When NaAg4F5(001) in I4/m is calculated with r2SCAN+rVV10, the surface energy is 0.48 J m-2.

When ScTi2Co3(110) in P4/mmm is calculated with r2SCAN, the surface energy is 2.15 J m-2.

We ran r2SCAN on La3Au3Bi4(100) in I-43d and found that its surface energy is 0.88 J m-2.

We ran r2SCAN+rVV10 on In2SnS(111) in I-42d and found that its surface energy is 0.59 J m-2.